Compound & Case & Theory & Remark & ²H QCC (C_Q) [MHz] & η$_{Q}$ \\
\hline
amorphous InGaZnO4 & H atom (of a hydroxyl; nearest O at 0.969 and 2.14 Å; its O has Ga at 1.98 Å (which has 5 O), In at 2.20 Å (6 O), Zn at 2.30 Å (5 O)) at interstitial H (charge +1; as a hydroxyl; nearest metals Zn at 2.5 Å, Ga at 2.5 Å, In at 2.6 Å, Zn at 2.6 Å and In at 2.9 Å) & LAK on r2SCAN geometries & such values missed their lab check, which had only other elements; a learned potential made the glass; includes a lasting rearrangement of the glass & 0.288 & 0.03 \\